- TiWO5 (titanium tungsten oxide) (space group Pmn2_1), -1.6% equibiaxial strain in (001): DFT (PBE) volume per atom 13.3 Å³/atom
- Ga2B2N3P (space group P3m1), at the lattice parameters of Al2B2N3P: DFT (LDA) average DOS within approximately ±0.2 eV of the Fermi level 0.207 states/eV per atom
- Pd3Au3Sn2 intermetallic (space group Pmm2): DFT (r2SCAN) volume per atom 17.4 Å³/atom
- ZrHf2TiSi4 (space group Pmm2): DFT (PBE) E_f -0.50 eV/atom